First-principles data

Formula	Symmetry	Method	Formation energy [eV/atom]
SrCoCuZn	R3m	MACE-MPA-0 (machine-learned potential)	0.0
Ag12Al5Sn	P-62m	r2SCAN	0.0